| Crystal | Symmetry | System | Method | Remark | Result |
|---|---|---|---|---|---|
| sapphire (Al₂O₃) | - | pair made of N replacing O and Cu in an interstitial position, charge +3, spin 3/2, about C1 symmetry, nucleus: O with 4 Al at 1.90 to 2.13 Å and 1 Cu at 1.92 Å, 2.74 Å from the atom with the most spin, mean of 2 alike | PBEsol on HSE06 geometries | the sign means little, as η is near 1 | quadrupole coupling eQVzz/h of ¹⁷O -3.11 MHz |
| HfO2 | Pca21 | Sc on Hf's site next to Si on Hf's site, charge -2, spin 1/2, about C1 symmetry, nucleus: O with 1 Si at 1.70 Å and 2 Hf at 2.09 to 2.24 Å, 1.7 Å from the atom with the most spin | DD-PBE0 on HSE06 geometries | the electron may be partly the host's own; the sign means little, as η is near 1 | quadrupole coupling eQVzz/h of ¹⁷O -3.55 MHz |
| HfZrO4 | Pc | Sc on Hf's site next to Ta on Hf's site, polar orthorhombic phase, Hf and Zr in alternate (001) planes, charge -1, spin 1/2, about C1 symmetry, nucleus: O with 1 Ta at 2.13 Å, 2 Zr at 2.15 to 2.24 Å and 1 Hf at 2.25 Å, 2.13 Å from the atom with the most spin | r2SCAN on HSE06 geometries | - | quadrupole coupling eQVzz/h of ¹⁷O 0.89 MHz; net spin on the atom (in its Voronoi cell) 0.038 electrons |
| monoclinic ZrO₂ | - | pair made of Cl replacing O and Mg replacing Zr, charge 0, spin 1/2, on the O site with 3 Zr at a mean 2.09 Å, about C1 symmetry, nucleus: O with 3 Zr at 2.06 to 2.17 Å, 2.56 Å from the atom with the most spin | DFT-HSE06 | this charge is never the stable one; the sign means little, as η is near 1 | quadrupole coupling eQVzz/h of ¹⁷O 0.99 MHz; field-gradient asymmetry η 0.98 |